Calculations on AuNi₄Sc₅ [P4/mmm] with r2SCAN yield a wavelength of the reflectance dip of 550 nm and a R at the reflectance dip of 32 %.
With r2SCAN, we obtain for Ta₃C₂ [P-3m1] a plasma frequency of 4.42 eV, an rms Fermi velocity ⟨v_F²⟩^(1/2) of 4.49 ×10⁵ m/s, a ρ_0λ product of 12.0 ×10⁻¹⁶ Ω m², a plasma frequency along the direction where it is lowest of 3.87 eV, a maximum plasma energy ħω_p of 4.67 eV and a ρ × λ (best axis) of 10.9 ×10⁻¹⁶ Ω m².
With r2SCAN, we obtain for DyCuTe₂O₆Cl [P2₁/c] (remark: 4f levels left out) an E above hull of 0.0 meV per atom, a mass density of 5.61 g/cm3 and a non-4f contribution to the total magnetic moment of 0.00 μB per formula unit.
With r2SCAN + SOC, we obtain for RhFeZr₄ [P4/mcc] a MAE density of -0.29 MJ/m³ and a MCA energy of -0.21 meV per magnetic atom.
With r2SCAN, we obtain for SnBeAsP [I2₁2₁2₁] a bandgap pressure coefficient α_P of -22.7 meV/GPa, a computed band-gap deformation potential dE_g/d ln V of 1.67 eV, a computed direct-gap volume deformation potential a_V of 1.92 eV and a bulk modulus −V(∂P/∂V) of 73.4 GPa.
Calculations on Co₂ScP₂ [P4/nmm] with r2SCAN yield a plasma frequency of 4.19 eV, an rms Fermi velocity ⟨v_F²⟩^(1/2) of 4.34 ×10⁵ m/s, a ρ_0λ product of 12.6 ×10⁻¹⁶ Ω m², a plasma frequency along the direction where it is lowest of 3.07 eV, a maximum plasma energy ħω_p of 4.65 eV and a ρ × λ (best axis) of 10.3 ×10⁻¹⁶ Ω m².
Calculations on La3NiPt [P21/m] with r2SCAN yield an elastic modulus c46 of 3.1 GPa.
With r2SCAN, we obtain for GaIn₃La₁₂ [P4/mmm] a La 5d orbital occupancy per atom of 2.3, a centre of gravity of the occupied La 5d states with respect to the Fermi energy of -1.05 eV, a La 4f orbital occupancy per atom of 0.1, a centre of gravity of the occupied La 4f states with respect to the Fermi energy of -0.75 eV, an In 5s orbital occupancy per atom of 1.2 and a centre of gravity of the occupied In 5s states with respect to the Fermi energy of -5.16 eV.
Calculations on Sc₃SbSe₂ [C2/c] with r2SCAN yield a real part of the relative permittivity at 633 nm of 4.5 and a dielectric loss factor ε″ at 633 nm wavelength of 5.9.
With r2SCAN, we obtain for half-Heusler NiTbSb a bulk modulus K of 99 GPa.
Calculations on Ru₅Y₂B₄ [Fmmm] with r2SCAN yield an ε″ (interband, 3 eV) of 13 and an ε″ (interband, 5 eV) of 8.2.
With r2SCAN, we obtain for SnAu₇Sr₂ [P-4m2] a ρ × λ (worst axis) of 36.1 ×10⁻¹⁶ Ω m².
With r2SCAN+rVV10, we obtain for Y4BiPSe2 [P2/m] a color coordinate L* of 58, a CIELAB red-green coordinate a* of 0.00, a color parameter b* of -5 and a CIELAB chroma C* of 5.
With r2SCAN, we obtain for Rh₃TaZr₂ [Immm] a R at λ = 450 nm of 49 %, a R at λ = 550 nm of 51 %, a R at λ = 633 nm of 52 % and a R at λ = 650 nm of 51 %.
Calculations on Sb₈Se₉S₃ [P-1] with r2SCAN + SOC yield a r2SCAN-calculated gap including spin-orbit effects of 1.11 eV.
Calculations on Co₃Fe₅ [R-3m] with r2SCAN yield a color coordinate L* of 78, a CIELAB red-green coordinate a* of 0.00, a color parameter b* of 2 and a CIELAB chroma C* of 2.